Simulation summary

reaction of OH⁻(aq) with the low-k SiOCH model cluster Si(OH)₃-CH₃ that cleaves the Si–C bond, 1 M etchant, 4 more waters treated explicitly, associative channel by ωB97M-V/C-PCM//B3LYP-D4 (remark: this method missed its lab check; the change with temperature is unreliable; B3LYP-D4 and ωB97M-V disagree, so the saddle may be misplaced) -> log10 of the Eyring rate per bond in s⁻¹ (80 °C, 1 mol/L of etchant) -6.2
the aqueous cleavage of the Ti-O bond of Ti(OH)3-OTi(OH)3 (a cluster model of TiO2) by water, 4 further explicit waters, in pure water, hydrolysis by PBE0-D3(BJ)/SMD//B3LYP-D4 (remark: this method missed its lab check; the change with temperature is unreliable; the metal has fewer neighbors than in many solids, so may react far more easily than its film; the metal may hold too few waters; ωB97M-V's barriers on metals are below measured ones; forms with a further bridge, which can be much lower, were left out) -> log10 of the Eyring rate per bond in s⁻¹ (80 °C, in pure water) 2.5, log10 of the Eyring rate per bond in s⁻¹ (160 °C, in pure water) 2.2
the aqueous cleavage of the Si-Ge bond of Si(GeH3)(OH)2-GeH3 (a cluster model of SiGe) by water, 3 further explicit waters, in pure water, associative path by ωB97M-V/C-PCM//B3LYP-D4 (remark: this method missed its lab check; ωB97M-V's barriers for Ge and SiGe are far above those from measured etch rates) -> log10 of the Eyring rate per bond in s⁻¹ (25 °C, in pure water) -0.8
Ge–N bond scission by HCl(aq) in the GeF₃-NHGe(OH)₃ cluster model of an oxidized Ge nitride surface, 1 M pre-complexed etchant, +3 explicit H2O, associative route by PBE0-D3(BJ)/SMD//B3LYP-D4 (remark: this method missed its lab check; the change with temperature is unreliable; rough, as its top isn't a saddle) -> log10 of the Eyring rate per bond in s⁻¹ (80 °C, 1 mol/L of preassociated etchant) 6.0
the aqueous oxidation of the Si-Ge bond of SiH2(OH)-GeH3 (a cluster model of SiGe) by ClO⁻, 3 further explicit waters, etchant at 1 mol/L, one-step oxidation by ωB97M-V/C-PCM//B3LYP-D4 (remark: this method missed its lab check; the change with temperature is unreliable; only the oxidant's O transfer was searched, and its Cl transfer may be much faster; ωB97M-V's barriers for Ge and SiGe are far above those from measured etch rates) -> log10 of the Eyring rate per bond in s⁻¹ (80 °C, 1 mol/L of etchant) 6.5
In(OH)₂(H₂O)-OZn(OH)(H₂O)₂ cluster (model of an In-, Ga-, Zn- or Sn-based oxide such as IGZO or ITO) undergoing In-O bond cleavage by HCl in aqueous solution, 3 extra explicit H2O, [preassociated etchant] = 1 M, via initial coordination of the entering group to the metal by LC-ωPBE-D3(BJ)/SMD//B3LYP-D4 (remark: this method missed its lab check; the change with temperature is unreliable; the metal has fewer neighbors than in many solids, so may react far more easily than its film; the metal may hold too few waters; ωB97M-V's barriers on metals are below measured ones; forms with a further bridge, which can be much lower, were left out) -> log10 of the Eyring rate per bond in s⁻¹ (80 °C, 1 mol/L of preassociated etchant) 7.1
aqueous-phase Si–N bond scission in the SiCN cluster model Si(CH₃)(OH)₂-NHSiH₃ by HF in the presence of H₃PO₄, 1 M pre-complexed etchant, +3 explicit H2O, associative route by r2SCAN-D4/SMD//B3LYP-D4 (remark: this method missed its lab check; the change with temperature is unreliable; ωB97M-V's Si-N barriers are far below those from measured etch rates) -> log10 of the Eyring rate per bond in s⁻¹ (80 °C, 1 mol/L of preassociated etchant) 7.0, log10 of the Eyring rate per bond in s⁻¹ (160 °C, 1 mol/L of preassociated etchant) 6.1
water attack on cluster-modeled HfO₂ (Hf(OH)₃-OHf(OH)₃) with Hf-O bond rupture in aqueous solution, hydrolyzed in pure water, 6 more waters included explicitly by r2SCAN-D4/SMD//B3LYP-D4 (remark: this method missed its lab check; the change with temperature is unreliable; the metal has fewer neighbors than in many solids, so may react far more easily than its film; the metal may hold too few waters; ωB97M-V's barriers on metals are below measured ones; forms with a further bridge, which can be much lower, were left out) -> log10 of the Eyring rate per bond in s⁻¹ (80 °C, in pure water) 6.0, log10 of the Eyring rate per bond in s⁻¹ (160 °C, in pure water) 7.3